DFT results

Calculations on Si3N4 [P63/m] (β-Si3N4-type structure, in compression along [2-1-10], other stresses relaxed) with r²SCAN (remark: the structure may change to another form before the highest stress; past the peak, where the crystal may have given way) yield an interatomic distance of the most elongated Si-N neighbor pair at 26% strain in compression of 1.841 Å.